We ran HSE06 on Sr₂AgO₄ [I4/mmm] and found that its energy of formation is -1.46 eV/atom.
We ran PBEsol on TaWRu₄Rh₂ [P4/mmm] and found that its computed band gap is 0.00 eV.